formula; space group; system; functional; remark; result
orthorhombic B4NP2As; No. 38; at 8 GPa; DFT (PBEsol); -; "maximum distance from As to its first-shell neighbors 2.005 Å; volume change -4.080 %"
monoclinic Ga3AlAs3Sb; No. 8; +1.6% uniaxial strain along [001]; r2SCAN meta-GGA; -; "maximum distance from As to its first-shell neighbors 2.519 Å; mean transverse strain ε_trans -0.348 %"
Ca3In2As4; Pnnm; -3% biaxial strain in the (010) plane; DFT (PBEsol); -; "maximum distance from As to its first-shell neighbors 3.194 Å; lattice strain perpendicular to the (010) planes 1.889 %"
orthorhombic lithium manganese arsenate; No. 62; +0.5% uniaxial strain along [001]; DFT (PBE); not the ground state; "maximum distance from As to its first-shell neighbors 1.733 Å; mean transverse strain ε_trans -0.119 %"
orthorhombic Ta2AsP; No. 44; -3% biaxial strain in the (001) plane; r2SCAN meta-GGA; -; "maximum distance from As to its first-shell neighbors 2.601 Å; lattice strain perpendicular to the (001) planes 3.088 %"
Ga2AlAs3; P3m1; +2.4% biaxial strain in the (0001) plane, other dimensions held; DFT (PBEsol); doubtful; maximum distance from As to its first-shell neighbors 2.500 Å
monoclinic GeSiAs2O; No. 9; -3.6% biaxial strain in the (100) plane; DFT (PBEsol); -; "maximum distance from As to its first-shell neighbors 2.461 Å; lattice strain perpendicular to the (100) planes 0.902 %"
Ga4P3As; Amm2; -; DFT (PBE); -; maximum distance from As to its first-shell neighbors 2.455 Å
orthorhombic PtNiAlAs; No. 31; +0.75% biaxial strain in the (001) plane; DFT (PBE); -; "maximum distance from As to its first-shell neighbors 2.899 Å; lattice strain perpendicular to the (001) planes -1.026 %"
orthorhombic Cu3AsS4; No. 31; +1% biaxial strain in the (001) plane; DFT (PBE); -; "maximum distance from As to its first-shell neighbors 2.318 Å; lattice strain perpendicular to the (001) planes -0.704 %"
orthorhombic InGa2As3; No. 44; +1% biaxial strain in the (010) plane; DFT (PBEsol); -; "maximum distance from As to its first-shell neighbors 2.640 Å; lattice strain perpendicular to the (010) planes -0.585 %"
In2PAs; Cm; +1.6% biaxial strain in the (001) plane; DFT (PBEsol); -; "maximum distance from As to its first-shell neighbors 2.663 Å; lattice strain perpendicular to the (001) planes -0.971 %"
orthorhombic In7GaP4As4; No. 25; +0.8% biaxial strain in the (001) plane; DFT (PBE); -; "maximum distance from As to its first-shell neighbors 2.674 Å; lattice strain perpendicular to the (001) planes -0.906 %"
orthorhombic InAl3P2As2; No. 25; -1.6% uniaxial strain along [100]; r2SCAN meta-GGA; -; "maximum distance from As to its first-shell neighbors 2.588 Å; mean transverse strain ε_trans 0.401 %"
monoclinic LaAsTe3; No. 11; +1.5% uniaxial strain along [100]; DFT (PBE); -; "maximum distance from As to its first-shell neighbors 2.666 Å; mean transverse strain ε_trans -0.290 %"
orthorhombic Al3As2Sb; No. 44; +2% biaxial strain in the (001) plane; DFT (PBEsol); -; "maximum distance from As to its first-shell neighbors 2.505 Å; lattice strain perpendicular to the (001) planes -2.090 %"
InAlPAs; Pmm2; -; DFT (PBE); -; maximum distance from As to its first-shell neighbors 2.630 Å
monoclinic Ti2P2As3I3; No. 8; -3% uniaxial strain along [010]; PBE+D3(BJ); -; "maximum distance from As to its first-shell neighbors 2.764 Å; mean transverse strain ε_trans 1.003 %"
γ-lithium arsenate; -; -1.5% biaxial strain in the (001) plane; DFT (PBE); -; "maximum distance from As to its first-shell neighbors 1.728 Å; lattice strain perpendicular to the (001) planes 1.167 %"
monoclinic In2Ga3P3As2; No. 8; -2.25% biaxial strain in the (100) plane; DFT (PBE); -; "maximum distance from As to its first-shell neighbors 2.659 Å; lattice strain perpendicular to the (100) planes 1.437 %"
Al4SbPAs2; Pm; +1.5% uniaxial strain along [001]; DFT (PBEsol); -; maximum distance from As to its first-shell neighbors 2.524 Å
monoclinic Nb2AsP; No. 7; -1% uniaxial strain along [100]; r2SCAN meta-GGA; -; "maximum distance from As to its first-shell neighbors 2.608 Å; mean transverse strain ε_trans 0.222 %"
orthorhombic arsenic sulfoiodide; No. 62; -; r²SCAN+D3(BJ); -; maximum distance from As to its first-shell neighbors 2.552 Å
monoclinic Li2AsPS6; No. 8; +2% biaxial strain in the (100) plane; r2SCAN meta-GGA; -; "maximum distance from As to its first-shell neighbors 2.265 Å; lattice strain perpendicular to the (100) planes -0.706 %"
orthorhombic Al7PAs6; No. 44; +0.5% biaxial strain in the (001) plane; DFT (PBE); -; "maximum distance from As to its first-shell neighbors 2.492 Å; lattice strain perpendicular to the (001) planes -0.480 %"
orthorhombic In3GaSbAs3; No. 25; -1% biaxial strain in the (001) plane; r2SCAN meta-GGA; -; "maximum distance from As to its first-shell neighbors 2.646 Å; lattice strain perpendicular to the (001) planes 1.018 %"
orthorhombic In4PAs2Sb; No. 38; -; DFT (PBEsol); -; maximum distance from As to its first-shell neighbors 2.691 Å
laffittite (AgHgAsS3); -; +1% biaxial strain in the (001) plane; DFT (PBE); -; "maximum distance from As to its first-shell neighbors 2.336 Å; lattice strain perpendicular to the (001) planes -0.869 %"
CoAs; Pnma; -1.5% biaxial strain in the (001) plane; DFT (PBE); -; "maximum distance from As to its first-shell neighbors 2.514 Å; lattice strain perpendicular to the (001) planes 1.641 %"
Ga4PAsSb2; Cm; -0.8% biaxial strain in the (001) plane; DFT (PBEsol); -; "maximum distance from As to its first-shell neighbors 2.467 Å; lattice strain perpendicular to the (001) planes 0.598 %"
monoclinic WMoP2As2; No. 8; +2% biaxial strain in the (100) plane; r2SCAN meta-GGA; -; "maximum distance from As to its first-shell neighbors 2.648 Å; lattice strain perpendicular to the (100) planes -0.971 %"
Ga5AlP3As3; Pm; +3.6% biaxial strain in the (010) plane; DFT (PBE); -; "maximum distance from As to its first-shell neighbors 2.563 Å; lattice strain perpendicular to the (010) planes -1.505 %"